{"formula": "Zr2Ti2VN5", "sg": "R3m", "xc": "PBEsol", "ΔE_f [eV/atom]": -1.7}
{"formula": "PtMgPb", "sg": "Imma", "xc": "PET-OMAD-S (machine-learned potential)", "ΔE_f [eV/atom]": -0.4}
{"formula": "Cs2Rb2PI", "sg": "R-3m", "xc": "LDA", "ΔE_f [eV/atom]": -0.8}
{"formula": "ZnNa2SiO4", "sg": "C2221", "xc": "r2SCAN", "ΔE_f [eV/atom]": -2.4}
{"formula": "SnIn2Au9", "sg": "P-3m1", "xc": "PBEsol", "ΔE_f [eV/atom]": -0.1}
{"formula": "AlInNSb", "sg": "P3m1", "xc": "PBEsol", "ΔE_f [eV/atom]": 0.0}
{"formula": "PtTiSe4", "sg": "P2/m", "xc": "vdW-DF-C09", "remark": "doubtful: it includes the strain energy of another functional's geometry", "ΔE_f [eV/atom]": -0.7}
{"formula": "Nb3Ti2N5", "sg": "R-3m", "xc": "AM05", "remark": "doubtful: it includes the strain energy of another functional's geometry", "ΔE_f [eV/atom]": -1.6}
{"formula": "ZnCuO2", "sg": "P3m1", "xc": "SevenNet-0 (machine-learned potential)", "ΔE_f [eV/atom]": -0.9}
{"formula": "Ba2ZrSnO6", "sg": "P4/mmm", "xc": "SevenNet-l3i5+D3(BJ) (machine-learned potential)", "ΔE_f [eV/atom]": -2.8}
{"formula": "SnSe2", "sg": "P63/mmc", "xc": "PBE+D3", "remark": "doubtful: it includes the strain energy of another functional's geometry", "ΔE_f [eV/atom]": -0.2, "measured": "SnSe2 (P-3m1): formation enthalpy -125 kJ/mol, or -0.432 eV/atom (298 K)"}
{"formula": "TaZnSrO4", "sg": "I4mm", "xc": "revPBE", "ΔE_f [eV/atom]": -2.3}
{"formula": "WTa3C4", "sg": "R-3m", "xc": "PBEsol", "ΔE_f [eV/atom]": -0.5}
{"formula": "ReTaS2Se2", "sg": "P3m1", "xc": "vdW-DF-C09", "remark": "doubtful: it includes the strain energy of another functional's geometry", "ΔE_f [eV/atom]": -0.7}
{"formula": "W2C", "sg": "Pbcn", "xc": "AM05", "ΔE_f [eV/atom]": -0.1, "measured": "W2C (P-3m1): formation enthalpy -26.4 kJ/mol (298 K)"}
{"formula": "Au4BaSb2", "sg": "R-3m", "xc": "RPBE+D3", "remark": "doubtful: it includes the strain energy of another functional's geometry", "ΔE_f [eV/atom]": -0.3}
{"formula": "ZrNbSi2", "sg": "Pmmm", "xc": "PET-OMat-S (machine-learned potential)", "ΔE_f [eV/atom]": -0.4}
{"formula": "Ca2BiTaO6", "sg": "P4/mmm", "xc": "LAK", "remark": "doubtful: it includes the strain energy of another functional's geometry", "ΔE_f [eV/atom]": -2.4}
{"formula": "In5GaN6", "sg": "Cm", "xc": "PET-OMAD-S (machine-learned potential)", "ΔE_f [eV/atom]": -0.1}
{"formula": "Pt2LuSi2", "sg": "I4/mmm", "xc": "PBEsol", "ΔE_f [eV/atom]": -1.0}
{"formula": "Pb3Ge2", "sg": "R-3m", "xc": "LDA", "ΔE_f [eV/atom]": 0.2}
{"formula": "TiNbCo6", "sg": "P4/mmm", "xc": "PBEsol", "ΔE_f [eV/atom]": -0.3}
{"formula": "SnSi2CGe2", "sg": "P3m1", "xc": "rSCAN", "remark": "doubtful: it includes the strain energy of another functional's geometry", "ΔE_f [eV/atom]": 0.4}
{"formula": "AgIn2", "sg": "I4/mmm", "case": "started as I4/mmm", "xc": "PBE", "ΔE_f [eV/atom]": 0.0}
{"formula": "Ti4CN2", "sg": "I4/mmm", "xc": "vdW-DF-cx", "remark": "doubtful: it includes the strain energy of another functional's geometry", "ΔE_f [eV/atom]": -1.6}
{"formula": "Mn4Ga3Al", "sg": "Pmmm", "xc": "MACE-MPA-0 (machine-learned potential)", "ΔE_f [eV/atom]": -0.2}
{"formula": "AlB3N4", "sg": "Imm2", "xc": "r2SCAN", "remark": "doubtful: it includes the strain energy of another functional's geometry", "ΔE_f [eV/atom]": -0.9}
{"formula": "WTiO5", "sg": "I4mm", "xc": "PBE", "ΔE_f [eV/atom]": -2.4}
{"formula": "InGa2AlP4", "sg": "P-4m2", "xc": "BLYP", "ΔE_f [eV/atom]": -0.5}
{"formula": "RhNb", "sg": "Pmma", "xc": "SCAN", "remark": "doubtful: it includes the strain energy of another functional's geometry", "ΔE_f [eV/atom]": -0.4}
{"formula": "RuGa3C4", "sg": "Immm", "xc": "r2SCAN", "ΔE_f [eV/atom]": 0.7}
{"formula": "Ni2SSe", "sg": "P3m1", "xc": "PBEsol", "remark": "doubtful", "ΔE_f [eV/atom]": -0.3}